Computed values

Formula	Case	Functional	Result
intermediate in the aqueous cleavage of the Ge-Ge bond of Ge(GeH3)2(OH)-GeH3 (a cluster model of germanium) by OH⁻ with N(CH3)4⁺	3 further explicit waters, etchant at 1 mol/L, its parts already together, direct path with no adduct; at this point: with the bond broken and a new group on the center	ωB97M-V/SMD//B3LYP-D4	central Ge atomic charge (IAO) 0.88 e; IAO charge on the leaving Ge -0.40 e
fourth transition state in the aqueous cleavage of the Ge-Si bond of GeH2F-SiH3 (a cluster model of SiGe) by OH⁻	3 further explicit waters, etchant at 1 mol/L, associative path; at this point: H transfer	ωB97M-V/SMD//B3LYP-D4	central Ge atomic charge (IAO) 1.20 e; IAO charge on the leaving Si -0.07 e